With PBEsol on HSE06 geometries, we obtain for a native O interstitial next to a Hf atom occupying a Ga lattice site in monoclinic gallium oxide (q = 0, S = 1/2, 6-fold coordinated Ga site with a mean O–Ga distance of 2.00 Å, approximate C1 symmetry) (remark: this charge is never the stable one) a total net spin on gallium atoms of -0.01 electrons, a total net spin on hafnium atoms of -0.01 electrons and a total net spin on oxygen atoms of 1.02 electrons.

With rev-vdW-DF2, we obtain for the loss of one F atom from adsorbed RhF6 to the Rh(111) surface, leaving RhF5* and F*, at an oxygen precoverage of 9.9 atoms per nm² (supercell area of 1.01 nm²) (remark: this method missed its lab check on clean surfaces' barriers; the layer rearranges into a higher form than its reference, and a lower one may exist; the barrier may be too high, as the path starts above the reactants' lowest state; the search may have missed a lower arrangement of the layer; no saddle was found on the path) an E_a along the proposed path (from the adsorbed reactant) of 1.36 eV.

With HSE06, we obtain for a Si atom occupying an Al lattice site next to a Cl atom occupying an O lattice site in α-alumina [R-3c] (lowest formation energy configuration for each q) (remark: the pair may not be bound; its two charges lie on unlike sites or axes; not checked against measurements) an E(2+/0) - E_VBM of 6.11 eV, a linear pressure coefficient of ε(+2/0) − E_VBM of 27 meV/GPa and a linear pressure coefficient of E_CBM − ε(+2/0) of 24 meV/GPa.

Calculations on an antiparallel bilayer of CaI2 sliding from AbC AcB to AbC BaC stacking (sites lettered from the bottom, anions in capitals) with optB86b-vdW (remark: not checked against measurements; sensitive to the choice of valence shells) yield a shear domain wall energy (Frenkel-Kontorova model) of 0.385 eV/nm, a tensile domain wall energy γ_DW from the Frenkel-Kontorova model of 0.611 eV/nm and a tensile soliton width (Frenkel-Kontorova model) of 4.54 nm.

With rev-vdW-DF2, we obtain for the reaction Ru(chd)(CO)3* + O* → Ru(CO)3* + cyclo[CH(O)CH2CH2CHCHCH]* on Ru(10-15) precovered with 5.9 O per nm² (1.69 nm² cell, chd: 1,3-cyclohexadiene) (remark: this method missed its lab check on clean surfaces' barriers; a ligand is bound by another atom than usual; the layer rearranges into a higher form than its reference, and a lower one may exist; an adsorbed state may be short-lived; the barrier may be far too high, as the path may not begin at the reactant's lowest pose; the search may have missed a lower arrangement of the layer; only an estimate, as no saddle converged) an energy barrier measured from the isolated adsorbed reactants of 1.98 eV.

With HSE06-D3//r²SCAN+rVV10, we obtain for MgCp2 adsorbed on Ge(100)-(2×1), with one OH and one H on each dimer, and every OH on the same side of the row (undissociated, 0.78 molecules/nm²) (remark: not checked against measurements; partly dissociated, with a bond stretched by over 18%) an adsorption energy E_ads (negative = exothermic) of -1.12 eV.

Calculations on a Rh atom occupying a Si lattice site in ordered Ge0.25Si0.75 [P-4m2] (ordered alloy, 1c site with 4 Si nearest neighbors at an average distance of 2.36 Å) with DD-RSH-CAM (remark: a charge may not be stable; unreliable, as a larger cell changes the relaxation energy greatly; this method missed its lab check on levels) yield a Franck-Condon shift d_FC for capture of a hole by a center of charge 0 of 0.24 eV and an average vibrational quantum for hole capture by a center of charge 0 of 29 meV.

Calculations on a layer of atomic H on the Cu(100) surface (10.2 H atoms/nm²) with r²SCAN+rVV10 on rescaled rev-vdW-DF2 geometries (remark: the same calculation in rev-vdW-DF2 missed its lab check on pure metals; metastable, as a structure with another adatom moved lies lower) yield a mean adsorption energy per H atom relative to gaseous ½ H2, negative if exothermic of -0.20 eV.

Calculations on (100) cleavage of palladium monosilicide [Pnma] (MnP-type structure, axes b < a < c, a corrugated cut whose sides interlock by 0.03 Å, with Pd outermost on both sides, reconstructed in a cell of 6.13 × 6.91 Å) with r2SCAN (remark: not checked against measurements) yield a relaxed W_sep (two-surface total, lowest-energy r2SCAN geometry found) of 3.00 J/m².

With r2SCAN, we obtain for planar-constrained hexagonal h-AlN with 25% of the cations replaced by Ca and 25% by Sn (fully relaxed, single Al24Ca12Sn12N48 SQS) (remark: not checked against measurements) a cell length a of 3.572 angstrom and a cell parameter c of 4.538 angstrom.

With RPBE on r²SCAN geometries, we obtain for Nb diffusion via vacancies in ditungsten carbide [P-31m] (on the W sublattice, in a pair with one W vacancy) (remark: not checked against measurements) a binding energy of the solute–vacancy pair (positive values mean binding) of 0.03 eV.

With LAK on r²SCAN geometries, we obtain for an O atom (neighbours In at 2.04 Å (which has 5 O), In at 2.07 Å (5 O), In at 2.10 Å (5 O); 2.58 Å from the defect) at an O vacancy (charge +2; the missing O was bonded to 3 In and 1 Ga; nearest metals In at 2.4 Å, In at 2.5 Å, Ga at 2.7 Å, In at 2.7 Å and Ga at 3.2 Å) in non-crystalline In-Ga oxide of metal composition In:Ga = 1:1 (remark: such values missed their lab check; a learned potential made the glass; the structure isn't a minimum in HSE06) a ¹⁷O quadrupole coupling constant (C_Q) of 5.33 MHz and an asymmetry parameter η of the electric field gradient tensor of 0.19.